Computed values

- SmMn2Ga2 in I4/mmm, no. 139: SevenNet-0 (machine-learned potential) (remark: not the ground state; without LO-TO splitting) top zone-centre optical mode 225 cm-1
- Ir3Al3Si in R-3m, no. 166, constrained to the Co3Al3Si lattice: DFT-HSE06 single-crystal elastic constant C33 673.0 GPa, single-crystal elastic constant C44 145.1 GPa, Poisson's ratio (Hill) 0.335, polycrystalline longitudinal elastic wave velocity v_l 6.968 km/s, polycrystalline shear wave velocity 3.469 km/s, θ_D from the mean sound velocity 501.5 K